[DFT-LDA] TiAgAl2 (P3m1): resistivity times mean free path, ρλ (in the basal plane) = 9.774 10⁻¹⁶ Ω m², resistivity times mean free path, ρλ (along c) = 13.96 10⁻¹⁶ Ω m²
[DFT-LDA] BaSn2Sb2 (P-3m1): density of states within about 0.2 eV of the Fermi level = 0.590 states/eV per atom
[DFT (PBEsol)] AlWC2 (P-6m2): density of states within about 0.2 eV of the Fermi level = 0.236 states/eV per atom, mean Fermi velocity = 7.939 10⁵ m/s, shear modulus (Hill average) = 101.1 GPa, Young's modulus (Hill average) = 266.9 GPa, Drude plasma energy (mean over directions) = 6.062 eV, Drude plasma energy (in the basal plane) = 5.521 eV
[DFT (PBEsol)] 4H-Ag (P63/mmc), at 7.5 GPa: phonon-limited resistivity at 300 K = 1.5 μΩ cm; vs experiment: Ag (cubic, Fm-3m) at ambient pressure: resistivity 1.59 μΩ cm (293 K)